Calculations on intact adsorbed H2O on bare TiO2 anatase (101) surface (adsorption density 0.86 nm⁻²) with r2SCAN on r2SCAN+rVV10 geometries yield a ΔE_vac relative to the adsorbate-free surface of -0.23 eV.
Calculations on intact adsorbed acetic acid on clean a-Al2O3 slab (adsorption density 0.90 nm⁻²) with r2SCAN on r2SCAN+rVV10 geometries (remark: one small patch, and a learned potential made the glass; at best metastable, as a reacted form is lower) yield a ΔE_vac relative to the adsorbate-free surface of -0.86 eV.